formula	symmetry	functional	atomic volume [Å³ per atom]
PdSi<sub>2</sub>Y	R-3m, No. 166	DFT (PBEsol)	17.6
YZn3Cu2	Cmmm	PET-OMat-S (machine-learned potential)	16.2